DFT results

Q: What does a hydrogen-like model (on r²SCAN+rVV10's band mass) give for the lithium interstitial in hexagonal GST-147 (remark: a hydrogen-like estimate)?
A: The donor CTL below the CB minimum is 0.00 eV and the trap depth of the deepest defect level, relative to the nearest band edge is 0.00 eV.

Q: What does r²SCAN, against HSE06's band edges give for the fluorine interstitial in barium orthotitanate (space group P2₁/c, monoclinic)?
A: The donor CTL below the CB minimum is 4.08 eV, the trap depth of the deepest defect level, relative to the nearest band edge is 1.65 eV and the acceptor level above the VBM is 1.65 eV.

Q: What does r²SCAN+rVV10, against HSE06's band edges give for the copper interstitial in AgGaTeSe (space group I2₁2₁2₁, orthorhombic)?
A: The donor CTL below the CB minimum is 0.02 eV, the acceptor level above the VBM is 1.30 eV and the trap depth of the deepest defect level, relative to the nearest band edge is 0.02 eV.

Task: estimate the r²SCAN, against HSE06's band edges result for Si on P's site in GaAl3P4 (space group P-43m).
Answer: donor CTL below the CB minimum 2.04 eV, trap depth of the deepest defect level, relative to the nearest band edge 0.76 eV, acceptor level above the VBM 0.76 eV, classical capture barrier height in the configuration coordinate diagram 1.48 eV and acceptor-related emission peak energy 1.28 eV